{"compound": "InGaZnO4", "space_group": "#10", "system": "(W_In–F_i) defect complex, with its cations ordered, in its lowest form at each charge", "method": "r²SCAN", "remark": "not checked against measurements", "relaxation volume of the defect with charge +2, electron chemical potential at the VBM [Å^3]": 11.0, "relaxation volume for q = +2, EF at the CBM [Å^3]": 17.3, "slope of defect formation energy vs. (001) biaxial tensile strain, charge state +2, Fermi level at VBM [meV/%]": 70, "formation energy strain slope, uniaxial tension ∥ [100], q = +2, EF − E_VBM = 0 [meV/%]": 54}
{"compound": "ordered Hf0.5Zr0.5O2", "space_group": "#7", "system": "Cr_Hf, an ordered alloy, in its lowest form at each charge", "method": "HSE06", "remark": "not checked against measurements", "relaxation volume of the defect with charge -1, electron chemical potential at the VBM [Å^3]": -0.9, "relaxation volume for q = -1, EF at the CBM [Å^3]": -2.7}
{"compound": "CuAl2", "space_group": "I4/mcm", "system": "He migration by the interstitial mechanism, at the highest saddle for diffusion in three dimensions, He next to 4 Al and 2 Cu", "method": "r²SCAN", "remark": "rough, from a coarse k-mesh", "trace of the relaxation volume tensor [Å^3]": 10.8}
{"compound": "zinc-blende Si0.5Ge0.5", "space_group": "#216", "system": "O_i, an ordered alloy, in its lowest form at each charge", "method": "DD-r2SCAN", "remark": "not checked against measurements", "relaxation volume in charge state 0 [Å^3]": 12.9, "minimum dE_f/dε over defect orientations for biaxial tensile strain in the (001) plane, charge state 0 [meV/%]": -95, "biaxial strain coefficient of the defect formation energy ((001) plane, tensile positive), highest value over all orientations, charge state 0 [meV/%]": -88, "lowest slope of formation energy vs. tensile strain among defect orientations, uniaxial stress along [110], charge 0 [meV/%]": -96, "dE_f/dε for uniaxial stress ∥ [110] (ε > 0 in tension, q = 0, max. over orientations) [meV/%]": 4}